Computed values

Task: estimate the DFT-LDA result for HfZr2TiO8 (space group Pm) (-0.5% strain applied along the [001] axis).
Answer: computed band gap E_g 3.35 eV

Q: What does DFT (PBE) give for BaCaHf2O6 (space group I-42m)?
A: The volume is 14.0 Å^3/atom.